Calculated properties

We ran r²SCAN on LaPtSi (space group P-6m2) and found that its magnetization M is 0.00 μB/atom. When NbO<sub>5</sub>Ta (space group No. 139) is calculated with r²SCAN, the calculated Kane energy E<sub>P</sub> of the lowest direct interband transition is 0.00 eV. When Ge<sub>3</sub>I<sub>2</sub>La<sub>3</sub> (space group No. 12) is calculated with r2SCAN+rVV10, the ρ is 6.25 g/cc, the E<sub>compound</sub> − E<sub>competing</sub> phases is 23 meV per atom, the atomization energy per atom is 4.69 eV/atom and the D(E<sub>F</sub>) is 0.27 per eV per atom. We ran HSE06, of the electrons alone, at long wavelengths on Ba(N3)2 (space group C2/m) and found that its birefringence δ is 0.464 and its refractive index is 1.617. We ran HSE on BiBrO<sub>2</sub>Sr (space group No. 63) and found that its formation energy is -1.98 eV/atom. We ran HSE on SrTi2SnO6 (space group R3m) and found that its calculated band gap E<sub>g</sub> is 2.57 eV. When F<sub>4</sub>In<sub>2</sub>Mg (space group No. 139) is calculated with DD-r2SCANH with spin-orbit coupling, the calculated band gap E<sub>g</sub> is 4.24 eV. We ran HSE on PZT 50/50 (space group No. 8) and found that its calculated min. direct gap is 3.85 eV.